HfO2/SiO2 on Si(001) (model 2), O atom (bonded to 2 Si at 1.60 to 1.61 Å with an angle of 140°; 1.9 Å into the amorphous SiO2 from the SiO2/HfO2 interface nearest the channel's upper face) in a stack by PBEsol ΔSCF on HSE06 geometries (remark: atoms' shifts narrowly missed their lab check; one small model of the interface) → core-level O 1s binding-energy shift (relative to the mean line inside the amorphous SiO2 on the channel's upper face) 0.16 eV, initial-state part of the O 1s shift (relative to the mean line inside the amorphous SiO2 on the channel's upper face) 0.05 eV, final-state (screening) part of the O 1s shift (relative to the mean line inside the amorphous SiO2 on the channel's upper face) 0.11 eV
bilayer of a-HfO2 on top of a-InGaZn4O7, O atom (bonded to 3 Hf at 2.08 to 2.22 Å; 3.9 Å from the defect's centre; 1.7 Å into the amorphous HfO2 from the interface) at an O vacancy with 2 N in place of 2 O beside it (charge 0; 1.1 Å into the amorphous InGaZn4O7 from the interface) in a stack by PBEsol ΔSCF on HSE06 geometries (remark: atoms' shifts narrowly missed their lab check; one small model of the interface; includes a wider rearrangement of the stack; includes this model's interface dipole) → core-level O 1s binding-energy shift (relative to the mean line inside the amorphous InGaZn4O7 without the defect) -0.64 eV, initial-state part of the O 1s shift (relative to the mean line inside the amorphous InGaZn4O7 without the defect) -0.89 eV, final-state (screening) part of the O 1s shift (relative to the mean line inside the amorphous InGaZn4O7 without the defect) 0.25 eV
Ru(0001), with a full layer of H in fcc hollows, O atom (in H2O2; bonded to H and O; donating an H bond to O) of reacted O3 (split into H2O2 (with H2 from the slab, on Ru) and O (on Ru)), coverage 0.99 per nm² by r2SCAN ΔSCF on r2SCAN+rVV10 geometries (remark: not checked against measurements; other products may be lower) → core-level O 1s binding-energy shift (relative to O bonded to 2 O in gaseous O3, after adding the adsorbate-free surface's work function) -10.54 eV, initial-state part of the O 1s shift (relative to O bonded to 2 O in gaseous O3, after adding the adsorbate-free surface's work function) -6.44 eV, final-state (screening) part of the O 1s shift (relative to O bonded to 2 O in gaseous O3, after adding the adsorbate-free surface's work function) -4.10 eV
monoclinic HfZrO4 [#7], Hf vacancy (VHf), polar orthorhombic phase, Hf and Zr in alternate (001) planes, charge -4, atom: O with 1 Zr at 1.96 Å and 1 Hf at 1.99 Å, 2.2 Å from the defect by HSE06 ΔSCF on r2SCAN geometries (remark: such values missed their lab check) → core-level O 1s binding-energy shift (relative to the same site in the perfect crystal) -1.45 eV, core-level O 1s binding-energy shift (relative to the mean over O's sites in the perfect crystal) -1.69 eV
cubic In2O3, O vacancy (VO), charge 0, atom: O with 4 In at 2.12 to 2.25 Å, 2.7 Å from the defect by HSE06 ΔSCF on r2SCAN geometries (remark: such values missed their lab check; this charge is never the stable one in HSE06) → core-level O 1s binding-energy shift (relative to the perfect crystal) 0.01 eV
baddeleyite-type HfO2, Pb incorporated on the Hf sublattice (PbHf), charge -2, atom: O with 2 Hf at 1.95 to 2.05 Å and 1 Pb at 2.27 Å, 2.3 Å from the defect by HSE06 ΔSCF on r2SCAN geometries (remark: such values missed their lab check) → core-level O 1s binding-energy shift (relative to the same site in the perfect crystal) -1.04 eV, core-level O 1s binding-energy shift (relative to the mean over O's sites in the perfect crystal) -1.30 eV
α-cristobalite SiO2(101) with 4.9 Q³ silanols/nm², O atom (in C2H8GaHfO3; bonded to H and Hf; accepting an H bond from O) of the adsorbed product of the step Hf-O-H* + GaMe3 → Hf-O-GaMe2* + CH4 (earlier: HfCl4 binds at O-H and loses Cl as HCl, then H2O replaces the grafted group's Cl with OH, releasing HCl (three times)), coverage 0.61 per nm² by r2SCAN ΔSCF on r2SCAN+rVV10 geometries (remark: not checked against measurements; the product may have lower forms) → core-level O 1s binding-energy shift (relative to O bonded to 2 H in gaseous H2O) -2.15 eV, initial-state part of the O 1s shift (relative to O bonded to 2 H in gaseous H2O) 0.42 eV, final-state (screening) part of the O 1s shift (relative to O bonded to 2 H in gaseous H2O) -2.57 eV
β-Ga2O3 [C2/m], vanadium (V, which isn't a vacancy) on Ga's site, charge +2, on the Ga site with 4 O at 1.84 to 1.87 Å, atom: O with 1 V at 1.73 Å and 2 Ga at 1.93 to 2.12 Å, 1.7 Å from the defect by r2SCAN ΔSCF (remark: such values missed their lab check) → core-level O 1s binding-energy shift (relative to the same site in the perfect crystal) 1.44 eV, core-level O 1s binding-energy shift (relative to the mean over O's sites in the perfect crystal) 1.56 eV, initial-state part of the O 1s shift (relative to the same site in the perfect crystal) 2.05 eV, final-state (screening) part of the O 1s shift (relative to the same site in the perfect crystal) -0.61 eV
bilayer of a-Al2O3 on top of a-SiO2, O atom (bonded to 3 Al at 1.79 to 1.84 Å; 2.5 Å from the defect's centre; 5.2 Å into the amorphous Al2O3 from the interface) at an O vacancy (charge -2; 4.4 Å into the amorphous Al2O3 from the interface) in a stack by PBEsol ΔSCF on HSE06 geometries (remark: atoms' shifts narrowly missed their lab check; one small model of the interface; includes a wider rearrangement of the stack) → core-level O 1s binding-energy shift (relative to the mean line inside the amorphous Al2O3 without the defect) -1.19 eV, initial-state part of the O 1s shift (relative to the mean line inside the amorphous Al2O3 without the defect) -1.00 eV, final-state (screening) part of the O 1s shift (relative to the mean line inside the amorphous Al2O3 without the defect) -0.19 eV
amorphous InGaZnO4, O atom (neighbours Ga at 1.82 Å (which has 4 O), Zn at 1.98 Å (5 O), In at 2.26 Å (6 O), Zn at 2.29 Å (4 O); 3.9 Å from the defect) at interstitial H (charge -1; as H on metal; nearest metals Ga at 1.6 Å, Zn at 1.8 Å, Zn at 2.9 Å, Ga at 3.1 Å and Zn at 3.5 Å) by LAK ΔSCF on r2SCAN geometries (remark: not checked against measurements; a learned potential made the glass; usually not the lowest form at this charge; includes a lasting rearrangement of the glass; without the cell's charged background, about 0.2 eV higher per unit of positive charge) → core-level O 1s binding-energy shift (relative to its element's mean in the defect-free film) 0.23 eV
amorphous 4:2:3 indium-gallium-zinc oxide, random atom, defect-free by r2SCAN ΔSCF (remark: not checked against measurements; a learned potential made the glass) → core-level O 1s binding-energy shift (relative to its element's mean in the defect-free film, mean over the 4 sites where it's bonded to 2 In and 1 Zn) -0.18 eV, core-level O 1s binding-energy shift (relative to its element's mean in the defect-free film, mean over the 3 sites where it's bonded to 2 In and 2 Zn) -0.38 eV, core-level O 1s binding-energy shift (relative to its element's mean in the defect-free film, mean over the 5 sites where it's bonded to 3 In and 1 Zn) -0.16 eV, core-level O 1s binding-energy shift (relative to its element's mean in the defect-free film, mean over the 7 sites where it's bonded to 1 In and 2 Ga) 0.09 eV, core-level O 1s binding-energy shift (relative to its element's mean in the defect-free film, mean over the 9 sites where it's bonded to 1 In, 1 Ga and 1 Zn) -0.01 eV, core-level Zn 2p binding-energy shift (relative to its element's mean in the defect-free film, mean over 12 sites) 0.13 eV
amorphous Al2O3 on amorphous In3GaZn2O8, O atom (bonded to 1 H at 1.01 Å, 1 Zn at 2.05 Å and 2 In at 2.19 to 2.34 Å; bonded to the added H; 4.0 Å into the amorphous In3GaZn2O8 from the interface) at an O vacancy with added 2 H (charge +4; 5.7 Å into the amorphous In3GaZn2O8 from the interface) in a stack by HSE06 ΔSCF (remark: atoms' shifts narrowly missed their lab check; one small model of the interface; includes a wider rearrangement of the stack; the passivant doesn't stay bonded at the defect; the defect has rebonded away from its first site) → core-level O 1s binding-energy shift (relative to the same atom without the defect) 2.82 eV
amorphous In-Ga-Zn oxide (In:Ga:Zn = 1:3:6), O atom (neighbours Ga at 1.84 Å (which has 4 O), Zn at 2.04 Å (4 O), Zn at 2.06 Å (4 O), In at 2.20 Å (6 O); 3.68 Å from the defect) at an O vacancy (charge +2; the missing O was bonded to 2 In, 1 Ga and 1 Zn; nearest metals In at 2.0 Å, Zn at 2.2 Å, Ga at 2.3 Å, In at 2.7 Å and Zn at 3.3 Å) by HSE06 ΔSCF on r2SCAN geometries (remark: not checked against measurements; a learned potential made the glass; includes a lasting rearrangement of the glass; without the cell's charged background, about 0.2 eV higher per unit of positive charge) → core-level O 1s binding-energy shift (relative to its element's mean in the defect-free film) 0.30 eV
SiO2 on the polar faces of 4H-SiC, O atom (bonded to 2 Si at 1.67 to 1.68 Å with an angle of 120°; 5.9 Å from the defect's centre; 1.0 Å into the amorphous SiO2 from the interface at the Si face (0001) of 4H-SiC) at interstitial H (charge -1; 4.7 Å into the amorphous SiO2 from the interface at the C face (000-1) of 4H-SiC) in a stack by r2SCAN ΔSCF on HSE06 geometries (remark: atoms' shifts narrowly missed their lab check; one small model of the interface) → core-level O 1s binding-energy shift (relative to the mean line inside the amorphous SiO2 without the defect) -0.95 eV
bare (110)-oriented molybdenum surface, O atom (bonded to C, and to 2 Mo of the surface) of intact adsorbed RuCpEt(CO)2, coverage 0.89 per nm² by r2SCAN ΔSCF on r2SCAN+rVV10 geometries (remark: not checked against measurements) → core-level O 1s binding-energy shift (relative to O bonded to C in gaseous RuCpEt(CO)2, after adding the adsorbate-free surface's work function) -2.76 eV, initial-state part of the O 1s shift (relative to O bonded to C in gaseous RuCpEt(CO)2, after adding the adsorbate-free surface's work function) 0.32 eV, final-state (screening) part of the O 1s shift (relative to O bonded to C in gaseous RuCpEt(CO)2, after adding the adsorbate-free surface's work function) -3.08 eV
4H-SiC(0001) surface with each topmost Si atom capped by one H atom, O atom (in OH; bonded to H, and to Si of the surface; accepting an H bond from O) of reacted O2 (split into 2 × OH (with H from the slab, on Si)), coverage 1.02 per nm² by HSE06 ΔSCF on r2SCAN+rVV10 geometries (remark: not checked against measurements; other products may be lower) → core-level O 1s binding-energy shift (relative to O bonded to 2 H in gaseous H2O) -2.34 eV
amorphous 1:1:2 indium-gallium-zinc oxide, O atom (neighbours Ga at 1.82 Å (which has 4 O), Zn at 1.90 Å (5 O), Zn at 2.03 Å (4 O), Zn at 2.22 Å (5 O)), defect-free, quenched sample 4 by HSE06 ΔSCF on r2SCAN geometries (remark: not checked against measurements; a learned potential made the glass) → core-level O 1s binding-energy shift (relative to its element's mean in the defect-free film) -0.51 eV
HfO2 layer on the (001) surface of silicon, O atom (bonded to 1 H at 0.96 Å and 3 Hf at 2.13 to 2.64 Å; bonded to the added H; 2.9 Å into the amorphous HfO2 from the interface) at interstitial H (charge +1; 2.2 Å into the amorphous HfO2 from the interface) in a stack by PBEsol ΔSCF on HSE06 geometries (remark: atoms' shifts narrowly missed their lab check; one small model of the interface) → core-level O 1s binding-energy shift (relative to the same atom without the defect) 2.28 eV, initial-state part of the O 1s shift (relative to the same atom without the defect) 1.59 eV, final-state (screening) part of the O 1s shift (relative to the same atom without the defect) 0.69 eV
SiO2 on Si0.75Ge0.25(001) strained to Si, O atom (bonded to 2 Si at 1.60 to 1.64 Å with an angle of 146°; 3.2 Å from the defect's centre; 0.8 Å into the amorphous SiO2 from the interface) at a Si dangling bond (backed by two Si and one Ge, a model of the Pb1 centre) (charge -1; 0.7 Å into the Si0.75Ge0.25 from the interface) in a stack by HSE06 ΔSCF (remark: atoms' shifts narrowly missed their lab check; one small model of the interface; the alloy is an ordered stand-in) → core-level O 1s binding-energy shift (relative to the mean line inside the amorphous SiO2 without the defect) -1.39 eV
amorphous 5:1:3 indium-gallium-zinc oxide, O atom (neighbours Zn at 2.01 Å (which has 4 O), In at 2.12 Å (3 O), In at 2.16 Å (5 O), In at 2.34 Å (6 O); 2.65 Å from the defect) at an O vacancy holding two H (charge 0; as two H on metals; the missing O was bonded to 3 In and 1 Ga; nearest metals Ga at 1.9 Å, In at 2.3 Å, In at 2.3 Å, In at 2.4 Å and In at 3.5 Å) by r2SCAN ΔSCF (remark: not checked against measurements; a learned potential made the glass) → core-level O 1s binding-energy shift (relative to its element's mean in the defect-free film) 0.38 eV
bilayer of a-ZrO2 on top of a-Al2O3, O atom (bonded to 2 Al at 1.81 to 1.88 Å and 1 Zr at 2.22 Å; 4.4 Å from the defect's centre; 1.5 Å into the amorphous Al2O3 from the interface) at an O vacancy (charge +2; 0.6 Å into the amorphous ZrO2 from the interface) in a stack by PBEsol ΔSCF on HSE06 geometries (remark: atoms' shifts narrowly missed their lab check; one small model of the interface; includes a wider rearrangement of the stack) → core-level O 1s binding-energy shift (relative to the same atom without the defect) 0.64 eV, initial-state part of the O 1s shift (relative to the same atom without the defect) 1.00 eV, final-state (screening) part of the O 1s shift (relative to the same atom without the defect) -0.36 eV
a-InGaO (In:Ga = 3:1), hydroxyl's O at an O vacancy holding two H (charge +2) by LAK ΔSCF on r2SCAN geometries (remark: a learned potential made the glass; without the cell's charged background, about 0.2 eV higher per unit of positive charge; some sites include a lasting rearrangement of the glass) → core-level O 1s binding-energy shift (relative to its element's mean in the defect-free film, mean over 4 sites) 1.87 eV, core-level O 1s binding-energy shift (relative to its element's mean in the defect-free film, lowest of 4 sites) 1.45 eV, core-level O 1s binding-energy shift (relative to its element's mean in the defect-free film, highest of 4 sites) 2.56 eV
HfO2/In-terminated InP(001), O atom (bonded to 3 Hf at 2.11 to 2.38 Å and 1 In at 2.14 Å; 1.5 Å into the amorphous HfO2 from the interface) in a stack by HSE06 ΔSCF (remark: atoms' shifts narrowly missed their lab check; one small model of the interface) → core-level O 1s binding-energy shift (relative to the mean line inside the amorphous HfO2) 0.12 eV
amorphous HfO2 sandwiched between TiN(001) electrodes with 5.2 additional O atoms/nm², O atom (bonded to 1 Si at 1.66 Å and 2 Hf at 2.23 to 2.27 Å; bonded to the added Si; 2.0 Å into the amorphous HfO2 from the electrode's outer plane) at Si on Ti's site (0.9 Å outside the electrode's outer plane) in a stack by LAK ΔSCF on r2SCAN geometries (remark: atoms' shifts narrowly missed their lab check; one small model of the interface; the stack has a lower, rebuilt form; includes a wider rearrangement of the stack; atoms move off their sites; the shift's zero is unsure by a few tenths of an eV) → core-level O 1s binding-energy shift (relative to the mean line 3 to 5.5 Å from the metal in the amorphous HfO2 without the defect) 0.66 eV
AlN(10-10) (clean surface), O atom (in ClMoO2; bonded to Mo) of reacted MoO2Cl2 (split into ClMoO2 (on Al and N) and Cl (on Al)), coverage 1.08 per nm² by PBEsol ΔSCF on r2SCAN+rVV10 geometries (remark: not checked against measurements; other products may be lower) → core-level O 1s binding-energy shift (relative to O bonded to Mo in gaseous MoO2Cl2) -3.09 eV
amorphous 1:4:1 indium-gallium-zinc oxide, O atom (neighbours Ga at 1.85 Å (which has 4 O), Ga at 1.87 Å (4 O), Zn at 1.97 Å (5 O); 2.51 Å from the defect) at interstitial H (charge -1; as H on metal; nearest metals Ga at 1.6 Å, Zn at 2.5 Å, Ga at 2.7 Å, In at 2.9 Å and In at 3.3 Å) by HSE06 ΔSCF on r2SCAN geometries (remark: not checked against measurements; a learned potential made the glass; usually not the lowest form at this charge; without the cell's charged background, about 0.2 eV higher per unit of positive charge) → core-level O 1s binding-energy shift (relative to its element's mean in the defect-free film) 0.28 eV
alpha-Al2O3 [R-3c], interstitial O, charge 0, atom: O with 1 O at 1.47 Å and 2 Al at 1.84 to 1.92 Å, part of the defect by r2SCAN ΔSCF (remark: such values missed their lab check) → core-level O 1s binding-energy shift (relative to the perfect crystal) 1.41 eV, initial-state part of the O 1s shift (relative to the perfect crystal) 1.66 eV, final-state (screening) part of the O 1s shift (relative to the perfect crystal) -0.25 eV
a-InZnO (In:Zn = 2:1), O atom (neighbours Zn at 1.97 Å (which has 4 O), In at 2.20 Å (5 O), In at 2.27 Å (7 O), In at 2.37 Å (6 O); 2.76 Å from the defect) at an O vacancy (charge +2; the missing O was bonded to 3 In; nearest metals In at 2.1 Å, In at 2.6 Å, In at 3.4 Å, In at 3.5 Å and In at 3.5 Å) by r2SCAN ΔSCF (remark: not checked against measurements; a learned potential made the glass; without the cell's charged background, about 0.2 eV higher per unit of positive charge) → core-level O 1s binding-energy shift (relative to its element's mean in the defect-free film) 0.11 eV
clean Si(100)-p(2×2) with buckled dimers, O atom (in C5MoO5; bonded to C; O-C 1.14 Å) of reacted Mo(CO)6 (split into C5MoO5 (on Si) and CO (on Si)), coverage 0.85 per nm² by HSE06 ΔSCF on r2SCAN+rVV10 geometries (remark: not checked against measurements; other products may be lower; less sure, as electrons probably drifted into a level that the hole pulls down) → core-level O 1s binding-energy shift (relative to O bonded to C in gaseous hexacarbonylmolybdenum) -1.00 eV
m-HfO2(001)/a-SiO2 heterostructure, O atom (bonded to 2 Si at 1.69 to 1.70 Å and 1 Hf at 2.32 Å; 6.4 Å from the defect's centre; 0.6 Å into the amorphous SiO2 from the interface) at interstitial H (charge +1; 0.4 Å into the amorphous SiO2 from the interface) in a stack by HSE06 ΔSCF (remark: atoms' shifts narrowly missed their lab check; one small model of the interface) → core-level O 1s binding-energy shift (relative to the same atom without the defect) 0.21 eV
bilayer of a-Al2O3 on top of a-InGaZnO4, O atom (bonded to 1 Si at 1.63 Å, 1 Al at 2.03 Å and 1 Ga at 2.03 Å; bonded to the added Si; 0.9 Å into the amorphous InGaZnO4 from the interface) at Si on Ga's site with added H (charge +2; 2.2 Å into the amorphous InGaZnO4 from the interface) in a stack by r2SCAN ΔSCF on HSE06 geometries (remark: atoms' shifts narrowly missed their lab check; one small model of the interface; includes a wider rearrangement of the stack) → core-level O 1s binding-energy shift (relative to the same atom without the defect) 1.69 eV
bare (111) slab of bixbyite-phase Y2O3, O atom (in C2H3O2; bonded to C, and to 2 Y of the surface) of reacted acetic acid (split into C2H3O2 (on Y) and H (on O)), coverage 0.52 per nm² by r2SCAN ΔSCF on r2SCAN+rVV10 geometries (remark: not checked against measurements; other products may be lower) → core-level O 1s binding-energy shift (relative to O bonded to C in gaseous AcOH) -1.40 eV, initial-state part of the O 1s shift (relative to O bonded to C in gaseous AcOH) 0.35 eV, final-state (screening) part of the O 1s shift (relative to O bonded to C in gaseous AcOH) -1.75 eV